When the (0001) face of apatite-type barium fluoride phosphate (terminated by a half-occupied layer of Ba, with 3 O beneath, from the bulk band edges) is calculated with DFT (r2SCAN), the VBM depth below vacuum is 5.26 eV.

When the (10-17) surface of MgCdO2 in R-3m (ending in half a plane of Cd over O, from the bulk band edges) is calculated with DFT (r2SCAN), the VBM depth below vacuum is 4.93 eV.

When the (0 1 0) face of AgZnInSe₃ in Cm, #8 (AgZnInSe₃-terminated, with AgZnInSe₃ beneath, from the bulk band edges) is calculated with hybrid DFT (HSE06), the VBM depth below vacuum is 5.63 eV.

We ran hybrid DFT (HSE06) on the (1 0 0) face of Ba₃Si₄ in P4₂/mnm, #136 (terminated by a half-occupied layer of Ba, with Si beneath, from the bulk band edges) (remark: The ionisation energy lies outside the usual range, so it may be wrong) and found that its VBM depth below vacuum is 1.87 eV.

We ran hybrid DFT (HSE06) on the (1 2 0) face of Li₂CdSiO₄ in Pmn2₁, #31 (Li-terminated, with CdO, O and LiO₂ beneath, from the bulk band edges) and found that its VBM depth below vacuum is 6.77 eV.

We ran DFT (r2SCAN) on the (1 0 0) face of strontium yttrate in Cmcm, #63 (SrY₂O₄-terminated, with SrY₂O₄ beneath, from the bulk band edges) and found that its VBM depth below vacuum is 5.50 eV.

We ran hybrid DFT (HSE06) on the (010) surface of Sr2LaTa3O11 in Immm (ending in half a plane of O over half a plane of O and Sr2LaTa3O3, from the bulk band edges) and found that its VBM depth below vacuum is 8.14 eV.

We ran hybrid DFT (HSE06) on the (0 1 0) face of AlVO₃ in P-1, #2 (O-terminated, with Al beneath, from the bulk band edges) and found that its VBM depth below vacuum is 6.77 eV.